Computed values

## a free-standing (001) film of 2 cation layers cut from tetragonal (P42/nmc) ZrO2, indexed on a 3.6 × 3.6 × 5.2 Å cell, with 2 H2O taken up on each face per 26 Å² cell
r2SCAN+rVV10 results
remark: not checked against measurements; it may have no barrier to the lower form; only metastable
surface stress along the cell's 5.08 Å edge (positive if tensile): -0.72 N/m
surface stress perpendicular to the cell's 5.08 Å edge (positive if tensile): -2.06 N/m
magnitude of the shear surface stress along the cell's 5.08 Å edge: 0.94 N/m